First-principles data

We ran PBE0-D3(BJ)/SMD//B3LYP-D4 on the aqueous cleavage of the Si-B bond of SiH2(OH)-BH3⁻ (a cluster model of boron-doped silicon) by water (alt. to lowest path found, direct mechanism with no adduct intermediate, pure H₂O, 3 additional explicit H₂O) (remark: this method missed its lab check) and found that its maximum Gibbs energy rise from the reactants or any minimum to a later transition state at 25 °C is 128.0 kJ/mol.
We ran ωB97M-V/C-PCM//B3LYP-D4 on the aqueous cleavage of the Si-O bond of Si(CH2SiH3)(OH)2-OSiH3 (a cluster model of a low-k film or a silane's monolayer) by HF with H3O⁺ (3 extra explicit H2O, [preassociated etchant] = 1 M, associative mechanism) (remark: this method missed its lab check) and found that its maximum Gibbs energy rise from the reactants or any minimum to a later transition state at 25 °C is 66.5 kJ/mol and its log10 of the Eyring rate constant per bond (s⁻¹) at 25 °C and 1 M preassociated etchant is 1.1.
When the aqueous cleavage of the Si-O bond of Si(OH)3-OSi(OH)3 (a cluster model of SiO2) by F⁻ (3 further explicit waters, etchant at 1 mol/L, associative path) is calculated with LC-ωPBE-D3(BJ)/SMD//B3LYP-D4 (remark: this method missed its lab check), the maximum Gibbs energy rise from the reactants or any minimum to a later transition state at 25 °C is 63.0 kJ/mol and the base-10 logarithm of the per-bond Eyring rate in s⁻¹ at 25 °C and an etchant concentration of 1 mol L⁻¹ is 1.8.
When F⁻ attack on a SiF3-OSi(OSiH3)3 cluster representing SiO2 with Si–O bond rupture in aqueous medium (associative pathway, second alternative to the lowest one located, 3 additional explicit waters, etchant concentration 1 mol/L) is calculated with ωB97M-V/C-PCM//B3LYP-D4 (remark: this method missed its lab check; rough, as a constrained structure stands in for a saddle), the maximum Gibbs energy rise from the reactants or any minimum to a later transition state at 25 °C is 41.1 kJ/mol.
When the aqueous oxidation of the Si-Si bond of SiH3-SiH3 (a cluster model of silicon) by H2O2 with NH3 (3 more explicit waters, c(etchant) = 1 mol/L, etchant preassembled, oxidation in multiple steps) is calculated with PBE0-D3(BJ)/SMD//B3LYP-D4 (remark: this method missed its lab check), the maximum Gibbs energy rise from the reactants or any minimum to a later transition state at 25 °C is 76.7 kJ/mol and the log10 of the Eyring rate constant per bond (s⁻¹) at 25 °C and 1 M preassociated etchant is -0.6.
We ran LC-ωPBE-D3(BJ)/SMD//B3LYP-D4 on the Si-Si cleavage reaction between F⁻(aq) and the Si(SiH3)F2-SiH3 cluster model of silicon (plus 3 explicit H2O, etchant conc. 1 M, proceeding associatively) (remark: this method missed its lab check) and found that its maximum Gibbs energy rise from the reactants or any minimum to a later transition state at 25 °C is 74.2 kJ/mol and its base-10 logarithm of the per-bond Eyring rate in s⁻¹ at 25 °C and an etchant concentration of 1 mol L⁻¹ is -0.2.
We ran LC-ωPBE-D3(BJ)/SMD//B3LYP-D4 on the reaction of F⁻ with the GeH(GeH3)2–H cluster model of Ge that breaks the Ge–H bond in water (direct mechanism with no adduct intermediate, 4 additional explicit waters, etchant concentration 1 mol/L) (remark: this method missed its lab check; ωB97M-V's barriers for Ge and SiGe are far above those from measured etch rates) and found that its maximum Gibbs energy rise from the reactants or any minimum to a later transition state at 25 °C is 174.9 kJ/mol and its base-10 logarithm of the per-bond Eyring rate in s⁻¹ at 25 °C and an etchant concentration of 1 mol L⁻¹ is -17.9.
When aqueous-phase scission of the gallium–oxygen bond in GaF2(H2O)-OGa(OH)2(H2O) (a molecular model for Ga2O3) by H2O2 (whose oxygen–oxygen bond stays intact) (extra explicit H2O: 3, etchant: 1 mol/L, path: alternative to lowest found, mechanism: metal binds incoming group first) is calculated with LC-ωPBE-D3(BJ)/SMD//B3LYP-D4 (remark: this method missed its lab check; the metal has fewer neighbors than in many solids, so may react far more easily than its film; the metal may hold too few waters; ωB97M-V's barriers on metals are below measured ones; forms with a further bridge, which can be much lower, were left out), the maximum Gibbs energy rise from the reactants or any minimum to a later transition state at 25 °C is 45.8 kJ/mol.
When aqueous-phase water attack on the H-rich nitride or polysilazane model cluster SiH(NH2)2-NHSiH3 with rupture of the Si–N bond (pure water, 3 explicit water molecules added, via the associative pathway) is calculated with r2SCAN-D4/SMD//B3LYP-D4 (remark: this method missed its lab check; ωB97M-V's Si-N barriers are far below those from measured etch rates), the maximum Gibbs energy rise from the reactants or any minimum to a later transition state at 25 °C is 62.4 kJ/mol and the log10 of the Eyring rate constant per bond (s⁻¹) in pure water at 25 °C is 1.9.
We ran ωB97M-V/SMD//B3LYP-D4 on the aqueous cleavage of the Si-N bond of Si(NH2)2F-NH2 (a cluster model of silicon nitride) by HF2⁻ (3 further explicit waters, etchant at 1 mol/L, associative path) (remark: this method missed its lab check; ωB97M-V's Si-N barriers are far below those from measured etch rates) and found that its maximum Gibbs energy rise from the reactants or any minimum to a later transition state at 25 °C is 39.1 kJ/mol, its base-10 logarithm of the per-bond Eyring rate in s⁻¹ at 25 °C and an etchant concentration of 1 mol L⁻¹ is 5.9 and its common logarithm of the per-bond second-order rate constant k2 in L mol⁻¹ s⁻¹ (Eyring theory, 25 °C, infinite dilution) is 5.9.
We ran ωB97M-V/SMD//B3LYP-D4 on Ge–Si oxidation by HO2⁻(aq) in SiGe modeled as the Ge(GeH3)(SiH3)(OH)-SiH3 cluster (3 additional explicit water molecules, 1 M etchant, stepwise oxidation) (remark: this method missed its lab check; ωB97M-V's barriers for Ge and SiGe are far above those from measured etch rates) and found that its maximum Gibbs energy rise from the reactants or any minimum to a later transition state at 25 °C is 45.3 kJ/mol, its base-10 logarithm of the per-bond Eyring rate in s⁻¹ at 25 °C and an etchant concentration of 1 mol L⁻¹ is 4.9 and its common logarithm of the per-bond second-order rate constant k2 in L mol⁻¹ s⁻¹ (Eyring theory, 25 °C, infinite dilution) is 7.3.
When Si–Sn bond oxidation by peracetic acid in water (SiH3–SnH3 cluster model of SiGeSn) (concerted oxidation with 3 additional explicit waters, etchant concentration 1 mol L⁻¹) is calculated with r2SCAN-D4/SMD//B3LYP-D4 (remark: this method missed its lab check), the maximum Gibbs energy rise from the reactants or any minimum to a later transition state at 25 °C is 69.7 kJ/mol and the base-10 logarithm of the per-bond Eyring rate in s⁻¹ at 25 °C and an etchant concentration of 1 mol L⁻¹ is 0.6.
We ran LC-ωPBE-D3(BJ)/SMD//B3LYP-D4 on the aqueous cleavage of the Si-O bond of Si(CH3)3-OSiH3 (a cluster model of a low-k organosilicate) by H3PO4 (3 further explicit waters, etchant at 1 mol/L, direct path with no adduct) (remark: this method missed its lab check) and found that its maximum Gibbs energy rise from the reactants or any minimum to a later transition state at 25 °C is 104.4 kJ/mol and its base-10 logarithm of the per-bond Eyring rate in s⁻¹ at 25 °C and an etchant concentration of 1 mol L⁻¹ is -5.5.
When Si nitride Si-N bond cleavage by HF + H3O⁺ (Si(NHSiH3)2F-NHSiH3 cluster, water as solvent) (3 additional explicit water molecules, 1 M preassociated etchant, alternative associative pathway, not the lowest path found) is calculated with LC-ωPBE-D3(BJ)/SMD//B3LYP-D4 (remark: this method missed its lab check; ωB97M-V's Si-N barriers are far below those from measured etch rates), the maximum Gibbs energy rise from the reactants or any minimum to a later transition state at 25 °C is 43.8 kJ/mol.
We ran LC-ωPBE-D3(BJ)/SMD//B3LYP-D4 on the aqueous cleavage of the Sc-N bond of Sc(OH)2(H2O)-NHSc(OH)2(H2O) (a cluster model of ScN) by H3PO4 (3 further explicit waters, etchant at 1 mol/L, a path on which the metal first binds the new group) (remark: this method missed its lab check; rough, as its top isn't a saddle; the metal has fewer neighbors than in many solids, so may react far more easily than its film; the metal may hold too few waters; ωB97M-V's barriers on metals are below measured ones; forms with a further bridge, which can be much lower, were left out) and found that its maximum Gibbs energy rise from the reactants or any minimum to a later transition state at 25 °C is 58.7 kJ/mol and its base-10 logarithm of the per-bond Eyring rate in s⁻¹ at 25 °C and an etchant concentration of 1 mol L⁻¹ is 2.5.
We ran ωB97M-V/SMD//B3LYP-D4 on the aqueous cleavage of the Si-O bond of Si(OH)3-OH by water (3 further explicit waters, in pure water, an alternative to the lowest path found, associative path) (remark: this method missed its lab check) and found that its maximum Gibbs energy rise from the reactants or any minimum to a later transition state at 25 °C is 93.1 kJ/mol.
When the aqueous Si(OH)3-OSiF3 + HF reaction (Si–O cleavage, SiO2 cluster model) (explicit solvation by 3 further H2O, 1 mol dm⁻³ etchant, associative mechanism as an alternative to the lowest route found) is calculated with PBE0-D3(BJ)/SMD//B3LYP-D4 (remark: this method missed its lab check), the maximum Gibbs energy rise from the reactants or any minimum to a later transition state at 25 °C is 49.5 kJ/mol.
When the aqueous cleavage of the Hf-O bond of Hf(OH)3-OHf(OH)3 (a cluster model of HfO2) by OH⁻ (no further explicit waters, etchant at 1 mol/L, hydrolysis) is calculated with ωB97M-V/C-PCM//B3LYP-D4 (remark: this method missed its lab check; the metal has fewer neighbors than in many solids, so may react far more easily than its film; the metal may hold too few waters; with so few waters the separated reactants lie too high, so the etchant seems too reactive; ωB97M-V's barriers on metals are below measured ones; forms with a further bridge, which can be much lower, were left out), the maximum Gibbs energy rise from the reactants or any minimum to a later transition state at 25 °C is 121.7 kJ/mol and the base-10 logarithm of the per-bond Eyring rate in s⁻¹ at 25 °C and an etchant concentration of 1 mol L⁻¹ is -8.5.
We ran ωB97M-V/SMD//B3LYP-D4 on H3PO4-induced B–O bond rupture in aqueous solution for the borosilicate glass model B(OH)2-OSi(OH)3 (explicit solvation by 3 further H2O, 1 mol dm⁻³ etchant, associative mechanism as an alternative to the lowest route found) (remark: this method missed its lab check) and found that its maximum Gibbs energy rise from the reactants or any minimum to a later transition state at 25 °C is 52.5 kJ/mol.
We ran r2SCAN-D4/SMD//B3LYP-D4 on the aqueous cleavage of the In-O bond of [In(OH)3-OSi(OH)3]⁻ (a cluster model of a silicate of In) by H2O2 (keeping its O-O bond) (3 extra explicit H2O, [etchant] = 1 M, incoming ligand coordinates to the metal first) (remark: this method missed its lab check; the metal has fewer neighbors than in many solids, so may react far more easily than its film; the metal may hold too few waters; ωB97M-V's barriers on metals are below measured ones; forms with a further bridge, which can be much lower, were left out) and found that its maximum Gibbs energy rise from the reactants or any minimum to a later transition state at 25 °C is 34.3 kJ/mol and its base-10 logarithm of the per-bond Eyring rate in s⁻¹ at 25 °C and an etchant concentration of 1 mol L⁻¹ is 6.8.
We ran r2SCAN-D4/SMD//B3LYP-D4 on the aqueous cleavage of the Si-N bond of SiF2-NH in the ring SiF2NH(SiH2NH)2 (a cluster model of silicon nitride) by acid hydrolysis with H3O⁺ (3 further explicit waters, etchant at 1 mol/L, an alternative to the lowest path found, associative path) (remark: this method missed its lab check; rough, as a constrained structure stands in for a saddle; ωB97M-V's Si-N barriers are far below those from measured etch rates) and found that its maximum Gibbs energy rise from the reactants or any minimum to a later transition state at 25 °C is 64.4 kJ/mol.
When hydrolytic cleavage of the silicon–nitrogen bond of the SiCN model compound Si(OH)3-NHCH3 by H3O⁺ in aqueous acid (plus 3 explicit H2O, etchant conc. 1 M, proceeding associatively) is calculated with DLPNO-CCSD(T)/CBS//B3LYP-D4 plus ωB97M-V/SMD solvation (remark: this method missed its lab check; ωB97M-V's Si-N barriers are far below those from measured etch rates), the maximum Gibbs energy rise from the reactants or any minimum to a later transition state at 25 °C is 39.6 kJ/mol and the base-10 logarithm of the per-bond Eyring rate in s⁻¹ at 25 °C and an etchant concentration of 1 mol L⁻¹ is 5.8.
We ran LC-ωPBE-D3(BJ)/SMD//B3LYP-D4 on the aqueous cleavage of the Si-N bond of Si(NHSiH3)2F-NHSiH3 (a cluster model of silicon nitride) by acid hydrolysis with H3O⁺ (3 further explicit waters, etchant at 1 mol/L, an alternative to the lowest path found, associative path) (remark: this method missed its lab check; ωB97M-V's Si-N barriers are far below those from measured etch rates) and found that its maximum Gibbs energy rise from the reactants or any minimum to a later transition state at 25 °C is 53.8 kJ/mol.
When Si nitride Si-N bond cleavage by HF + H3O⁺ (Si(NH2)(OH)2-NH2 cluster, water as solvent) (3 extra explicit H2O, [preassociated etchant] = 1 M, associative mechanism) is calculated with LC-ωPBE-D3(BJ)/SMD//B3LYP-D4 (remark: this method missed its lab check; ωB97M-V's Si-N barriers are far below those from measured etch rates), the maximum Gibbs energy rise from the reactants or any minimum to a later transition state at 25 °C is 53.2 kJ/mol and the log10 of the Eyring rate constant per bond (s⁻¹) at 25 °C and 1 M preassociated etchant is 3.5.
We ran ωB97M-V/SMD//B3LYP-D4 on aqueous-phase Si–N bond breaking by HF in silicon nitride modeled by the Si(NH2)F2-NH2 cluster (plus 3 explicit H2O, etchant conc. 1 M, proceeding associatively) (remark: this method missed its lab check; ωB97M-V's Si-N barriers are far below those from measured etch rates) and found that its maximum Gibbs energy rise from the reactants or any minimum to a later transition state at 25 °C is 52.5 kJ/mol and its base-10 logarithm of the per-bond Eyring rate in s⁻¹ at 25 °C and an etchant concentration of 1 mol L⁻¹ is 3.6.
When the aqueous cleavage of the Si-O bond of SiF2-O in the ring SiF2O(SiH2O)3 (a cluster model of SiO2) by F⁻ (plus 3 explicit H2O, etchant conc. 1 M, proceeding associatively) is calculated with ωB97M-V/SMD//B3LYP-D4 (remark: this method missed its lab check), the maximum Gibbs energy rise from the reactants or any minimum to a later transition state at 25 °C is 51.4 kJ/mol, the base-10 logarithm of the per-bond Eyring rate in s⁻¹ at 25 °C and an etchant concentration of 1 mol L⁻¹ is 3.8 and the common logarithm of the per-bond second-order rate constant k2 in L mol⁻¹ s⁻¹ (Eyring theory, 25 °C, infinite dilution) is 6.8.
When H3O⁺-mediated Si–N hydrolysis in the SiN_x cluster model Si(NH2)3-NHSi(NH2)3 in aqueous acid (associative pathway, second alternative to the lowest one located, 3 additional explicit waters, etchant concentration 1 mol/L) is calculated with PBE0-D3(BJ)/SMD//B3LYP-D4 (remark: this method missed its lab check; ωB97M-V's Si-N barriers are far below those from measured etch rates), the maximum Gibbs energy rise from the reactants or any minimum to a later transition state at 25 °C is 67.5 kJ/mol.
When acidic hydrolysis of [GeF4-F]⁻ at the Ge-F bond by H3O⁺(aq) (plus 3 explicit H2O, etchant conc. 1 M, proceeding associatively) is calculated with r2SCAN-D4/SMD//B3LYP-D4 (remark: this method missed its lab check), the maximum Gibbs energy rise from the reactants or any minimum to a later transition state at 25 °C is 52.9 kJ/mol and the base-10 logarithm of the per-bond Eyring rate in s⁻¹ at 25 °C and an etchant concentration of 1 mol L⁻¹ is 3.5.
We ran LC-ωPBE-D3(BJ)/SMD//B3LYP-D4 on the cleavage of the Ge–Si bond by aqueous NH2O⁻ in the GeH2(SiH3)-SiH3 cluster model of SiGe (direct mechanism with no adduct intermediate, 3 additional explicit waters, etchant concentration 1 mol/L) (remark: this method missed its lab check; ωB97M-V's barriers for Ge and SiGe are far above those from measured etch rates) and found that its maximum Gibbs energy rise from the reactants or any minimum to a later transition state at 25 °C is 141.0 kJ/mol and its base-10 logarithm of the per-bond Eyring rate in s⁻¹ at 25 °C and an etchant concentration of 1 mol L⁻¹ is -11.9.
When the aqueous oxidation of the Si-C bond of SiF3-CH3 (a cluster model of a low-k organosilicate) by H2O2 with F⁻ (3 more explicit waters, c(etchant) = 1 mol/L, etchant preassembled, oxidation in multiple steps) is calculated with LC-ωPBE-D3(BJ)/SMD//B3LYP-D4 (remark: this method missed its lab check), the effective activation Gibbs energy at 25 °C (maximum rise above the lowest preceding minimum, reactants and off-path minima included) is 161.3 kJ/mol and the log10 of the Eyring rate constant per bond (s⁻¹) at 25 °C and 1 M preassociated etchant is -15.5.
We ran ωB97M-V/SMD//B3LYP-D4 on the aqueous cleavage of the Ge-Si bond of GeH2(SiH3)-SiH3 (a cluster model of SiGe) by water (helped by ethylenediamine) (3 further explicit waters, etchant at 1 mol/L, direct path with no adduct) (remark: this method missed its lab check; rough, as its top isn't a saddle; ωB97M-V's barriers for Ge and SiGe are far above those from measured etch rates) and found that its maximum Gibbs energy rise from the reactants or any minimum to a later transition state at 25 °C is 141.5 kJ/mol, its base-10 logarithm of the per-bond Eyring rate in s⁻¹ at 25 °C and an etchant concentration of 1 mol L⁻¹ is -12.0 and its common logarithm of the per-bond second-order rate constant k2 in L mol⁻¹ s⁻¹ (Eyring theory, 25 °C, infinite dilution) is -12.0.
When the aqueous oxidation of the Si-Si bond of Si(SiH3)(OH)2-SiH3 (a cluster model of silicon) by peracetic acid with HF (3 more explicit waters, c(etchant) = 1 mol/L, etchant preassembled, oxidation in multiple steps) is calculated with PBE0-D3(BJ)/SMD//B3LYP-D4 (remark: this method missed its lab check), the maximum Gibbs energy rise from the reactants or any minimum to a later transition state at 25 °C is 65.7 kJ/mol and the log10 of the Eyring rate constant per bond (s⁻¹) at 25 °C and 1 M preassociated etchant is 1.3.